W$_3$Te$_4$ in P6$_3$/m, hexagonal; MS2; N(E) within ~0.4 eV of E$_F$ 0.542 states/eV per atom
Be$_3$ZnSe$_4$ in P$\bar{4}$3m, cubic; PBEsol (remark: without LO-TO splitting); highest-frequency Γ mode without LO–TO splitting 555 1/cm
Mg$_4$Zn$_3$O$_7$ in I4/mmm, tetragonal, (001) biaxial strain, ε$_∥$ = -4.5%, ε$_⊥$ = 0; PBEsol; calculated smallest direct gap 3.364 eV
In4BAs2PSb2 in Cm; r²SCAN; formation energy per atom -0.14 eV per atom
Au$_2$In$_3$Sb in R3m, rhombohedral; mBEEF (remark: doubtful: it includes the strain energy of another functional's geometry); formation energy per atom -0.30 eV per atom
YCuS2 in P-421m; HSE06; electron band mass 0.41 m_0
ZrMo2N3 in R32; MACE-MPA-0 (machine-learned potential) (remark: doubtful: it relaxed to a cell whose proportions differ from the given one's by over 8%); wavenumber of the lowest-lying optical phonon at the Brillouin zone centre (negative if imaginary) -137.2 1/cm
Al4P3As in R-3m; SCAN+rVV10; N(E) within ~0.2 eV of E$_F$ 0.237 states/eV per atom